Simulation summary

| Compound | Symmetry | Theory | Result |
|---|---|---|---|
| PbGe2Si2 | Imm2 | PET-OMAD-S (machine-learned potential) | GH 26.76 GPa; isotropic Young's modulus in the Voigt–Reuss–Hill (VRH) scheme 69.81 GPa; VRH Poisson's ratio 0.304; longitudinal sound speed in the polycrystalline material 4.156 km s⁻¹; transverse elastic wave velocity in the polycrystal 2.204 km s⁻¹; θD from the mean sound velocity 252.1 K |
| tetragonal Ag₄Br₅Li | I4/m | SevenNet-l3i5 (machine-learned potential) | GH 7.63 GPa; isotropic Young's modulus in the Voigt–Reuss–Hill (VRH) scheme 21.44 GPa; elastic constant C11 43.08 GPa; elastic constant C12 30.32 GPa; elastic constant C13 35.17 GPa; elastic constant C33 51.62 GPa |
| monoclinic CLa₄S₂Se | P2/m | PET-MAD-S 1.6 (machine-learned potential) | GH 43.55 GPa; isotropic Young's modulus in the Voigt–Reuss–Hill (VRH) scheme 108.6 GPa; VRH Poisson's ratio 0.246; longitudinal sound speed in the polycrystalline material 4.706 km s⁻¹; transverse elastic wave velocity in the polycrystal 2.729 km s⁻¹; θD from the mean sound velocity 307.4 K |
| monoclinic Ag₃Br₅Na₂ | C2/m | PBEsol | GH 11.30 GPa; isotropic Young's modulus in the Voigt–Reuss–Hill (VRH) scheme 30.74 GPa; VRH Poisson's ratio 0.360; longitudinal sound speed in the polycrystalline material 3.117 km s⁻¹; transverse elastic wave velocity in the polycrystal 1.456 km s⁻¹ |
| rhombohedral AsNa₄PZn | R3m | PET-OMat-S (machine-learned potential) | GH 12.27 GPa; isotropic Young's modulus in the Voigt–Reuss–Hill (VRH) scheme 31.18 GPa; highest Γ-point phonon frequency of the simulation cell 391.6 cm^-1; formation energy referenced to the R3̄m phases of Na₄ZnAs₂ and Na₄ZnP₂ 1.266 meV per atom; VRH Poisson's ratio 0.271; longitudinal sound speed in the polycrystalline material 4.055 km s⁻¹ |
| tetragonal GaNSr | P4/nmm | MACE-MPA-0 (machine-learned potential) | GH 23.72 GPa; isotropic Young's modulus in the Voigt–Reuss–Hill (VRH) scheme 61.88 GPa; elastic constant C11 87.04 GPa; elastic constant C12 30.40 GPa; elastic constant C13 27.07 GPa; elastic constant C33 138.7 GPa |
| tetragonal Al₃Cu₄W | I4/mmm | SevenNet-l3i5 (machine-learned potential) | GH 46.93 GPa; isotropic Young's modulus in the Voigt–Reuss–Hill (VRH) scheme 127.8 GPa; elastic constant C11 195.0 GPa; elastic constant C12 112.1 GPa; elastic constant C13 145.2 GPa; elastic constant C33 198.7 GPa |
| monoclinic Ag₂BaF₈Ti | P2/m | PET-MAD-S 1.6 (machine-learned potential) | GH 13.28 GPa; isotropic Young's modulus in the Voigt–Reuss–Hill (VRH) scheme 35.67 GPa; VRH Poisson's ratio 0.343; longitudinal sound speed in the polycrystalline material 3.389 km s⁻¹; transverse elastic wave velocity in the polycrystal 1.657 km s⁻¹; θD from the mean sound velocity 220.8 K |
| GaAlAsSb | P3m1 | PBEsol | GH 33.73 GPa; isotropic Young's modulus in the Voigt–Reuss–Hill (VRH) scheme 85.23 GPa; elastic constant C11 109.6 GPa; elastic constant C12 38.39 GPa; elastic constant C13 30.94 GPa; elastic constant C33 120.9 GPa |
| orthorhombic LuN₃W | Ama2 | PET-OMAD-S (machine-learned potential) | GH 60.26 GPa; isotropic Young's modulus in the Voigt–Reuss–Hill (VRH) scheme 153.3 GPa; VRH Poisson's ratio 0.272; longitudinal sound speed in the polycrystalline material 4.490 km s⁻¹; transverse elastic wave velocity in the polycrystal 2.512 km s⁻¹; θD from the mean sound velocity 345.9 K |
| tetragonal AuMg₂Sc | P4mm | PET-OMat-S (machine-learned potential) | GH 28.61 GPa; isotropic Young's modulus in the Voigt–Reuss–Hill (VRH) scheme 73.43 GPa; elastic constant C11 82.29 GPa; elastic constant C12 48.95 GPa; elastic constant C13 46.74 GPa; elastic constant C33 64.57 GPa |
| Mg6HgO7 | Immm | PET-OMAD-S (machine-learned potential) | GH 83.11 GPa; isotropic Young's modulus in the Voigt–Reuss–Hill (VRH) scheme 210.0 GPa; VRH Poisson's ratio 0.263; longitudinal sound speed in the polycrystalline material 6.959 km s⁻¹; transverse elastic wave velocity in the polycrystal 3.945 km s⁻¹; θD from the mean sound velocity 602.5 K |